Simulation summary

r2SCAN meta-GGA run on CmTlPb2Po4 (I4/mmm) finished: volume = 37.2 Å³ per atom
r2SCAN meta-GGA run on trigonal LaInGaH (P3m1) finished: volume = 20.2 Å³ per atom
r2SCAN+U run on orthorhombic LaWO3 (Pnma) finished: energy of formation = -2.77 eV per atom
HSE06 hybrid DFT run on monoclinic KCu3Te2 (C2/m) finished: theoretical least direct gap = 1.13 eV
HSE06 hybrid DFT run on Tl2CoFeTe4 (I-42m) finished: theoretical band gap = 0.13 eV
r2SCAN meta-GGA run on hexagonal TmMg3 (P63/mmc) finished: volume = 24.5 Å³ per atom
DFT (PBE) run on monoclinic YSc3O6 (C2/c) finished: volume = 13.9 Å³ per atom
r2SCAN meta-GGA run on triclinic Na3(HPO4)(H2PO4) (P1) finished: net moment = 0.00 μB per atom
r2SCAN meta-GGA run on tetragonal LaCu2Si2 (I4/mmm) finished: density = 6.28 g/cm³, cohesive energy = 4.83 eV/atom, states at Fermi level = 0.28 per eV per atom
r2SCAN meta-GGA run on Y2Mn2O5N (Pmn21) finished: largest atomic moment = 2.80 μB, magnetisation = 0.00 T, size of the spin polarisation at Fermi level = 0.0 %, lead of parallel spins over the best other order = -25 meV per magnetic atom
r2SCAN+U+rVV10 run on cubic RbNiCl3 (Pm-3m) finished: theoretical band gap = 2.48 eV
r2SCAN meta-GGA run on tetragonal Be2NiS3 (P42/mmc) finished: net moment = 0.00 μB per atom
DFT (PBE) run on monoclinic Zr3Ta3Si2B2 (Pm) finished: energy of formation = -0.66 eV per atom
HSE06 hybrid DFT run on Ba3Y2Th3O12 (P-3m1) finished: theoretical band gap = 3.86 eV
r2SCAN+rVV10 run on rhombohedral GaCrO3 (R3c) finished: largest atomic moment = 2.44 μB, magnetisation = 0.73 T, lead of parallel spins over the best other order = 5 meV per magnetic atom
RPBE against the same mixture run on cubic Pd2CuSn (Fm-3m), compare: mixture finished: energy in RPBE above the mixture of its competing phases = 8 meV per atom